First-principles data

DFT (r2SCAN) gives BiLa₃S₃ (No. 12) a calculated VBM–CBM gap of 1.14 eV.

hybrid DFT (HSE06) predicts that Au₂Ge₂Y (No. 139) (in the unit cell of YPd₂Ge₂) has a calculated VBM–CBM gap of 0.00 eV.

HISS gives Cu₂MgSr (No. 194) a calculated VBM–CBM gap of 0.00 eV.

hybrid DFT (HSE06) predicts that BGa₃N₄ (No. 215) has a calculated VBM–CBM gap of 3.91 eV.

DFT (LDA) gives ScPt2Sn (P4/mmm) a calculated VBM–CBM gap of 0.00 eV.

hybrid DFT (HSE06) predicts that SrSnTe2 (R-3m) has a calculated VBM–CBM gap of 1.68 eV.

DFT (LDA) predicts that Hf₂S₂Se₄Ti (No. 5) (remark: doubtful: the gap is so narrow that the bands may be crossed or inverted) has a calculated VBM–CBM gap of 0.07 eV.

DFT (PBEsol) gives O₆PbTiZn₂ (No. 146) a calculated VBM–CBM gap of 1.58 eV.

hybrid DFT (HSE06) predicts that CaAgRhH6 (F-43m) (+1.5% uniaxial strain along [001]) has a calculated VBM–CBM gap of 3.35 eV.

DFT (r2SCAN) predicts that HfSe₄Ta (No. 10) has a calculated VBM–CBM gap of 0.00 eV.

DFT (LDA) gives CNbZr₂ (No. 63) a calculated VBM–CBM gap of 0.00 eV.

WC gives AsBaLi (No. 187) a calculated VBM–CBM gap of 0.52 eV.

B3PW91 gives ordered Ga₀.₅Al₀.₅Sb (No. 115) a calculated VBM–CBM gap of 1.37 eV.

TPSSh gives Lu4InGaN6 (P2/m) a calculated VBM–CBM gap of 1.72 eV.

hybrid DFT (HSE06) predicts that F₇Na₃Ti (No. 160) has a calculated VBM–CBM gap of 6.32 eV.

DFT (PBEsol) gives CoGa₅La (No. 123) a calculated VBM–CBM gap of 0.00 eV.